DFT results

formula  space group  case  functional  remark  result  experimental value
Sr₄AsP₃F₄  Cm, No. 8  -  PBEsol  doubtful: it relaxed to a cell whose proportions differ from the given one's by over 8%  density of states within about 0.4 eV of the Fermi level 0.155 states/eV per atom; energy of mixing from SrAsF and SrPF in the Cmcm structure 3.361 meV/atom  -
AuNi5Se8  I-4m2  -  HSE06  -  density of states within about 0.4 eV of the Fermi level 0.436 states/eV per atom  -
AlGa₂Ti₄Ge₅  C2, No. 5  Hf-on-Ti substitution (Hf_Ti) (12-fold site), sublattice concentration 1/16  r2SCAN  -  density of states within about 0.4 eV of the Fermi level 0.417 states/eV per atom  -
AlAu₄Pd  Amm2, No. 38  Ag-on-Pd substitution (Ag_Pd), sublattice concentration 1/6  r2SCAN-L  -  density of states within about 0.4 eV of the Fermi level 0.333 states/eV per atom  -
Sc₄Si₃  I-43d, No. 220  -  r2SCAN  -  density of states within about 0.4 eV of the Fermi level 0.460 states/eV per atom  -
Y5Si3  P63/mcm  -  HSE12s  -  density of states within about 0.4 eV of the Fermi level 0.478 states/eV per atom  -
Nb3Te  Pm-3n  N substituting for Te, 1 in 8  HSE06  -  density of states within about 0.4 eV of the Fermi level 0.394 states/eV per atom  -
Rh₂₅Zr₂  Immm, No. 71  close dopant pair  LDA  -  density of states within about 0.4 eV of the Fermi level 1.276 states/eV per atom  -
HfSc₄N₅  Immm, No. 71  B-on-N substitution (B_N) (site 3 of 3), 10% B doping  HSE06  -  density of states within about 0.4 eV of the Fermi level 0.123 states/eV per atom  -
Cu₃Ba₃Si₂  R-3m, No. 166  neutral Cu antisite on the Si site (Cu_Si), 32 atoms per supercell  PBEsol  -  density of states within about 0.4 eV of the Fermi level 0.471 states/eV per atom  -
pyrite cobalt disulfide  -  -  rSCAN  -  density of states within about 0.4 eV of the Fermi level 0.312 states/eV per atom; spin polarisation near the Fermi level 99.97 %; largest spin moment on one atom 1.045 μB  ordered moment 0.9 μB (pyrite type, for Co, neutron diffraction and NMR)
TiTaSi  P31m  -  HSE06  -  density of states within about 0.4 eV of the Fermi level 0.586 states/eV per atom  -